DFT results

At the HSE06+D3 level, a two-dimensional crystal of rhombohedral zirconium titanium selenide (Zr3TiSe8) (space group R-3m) (1 ML) shows a cleavage energy of 0.23 J/m2.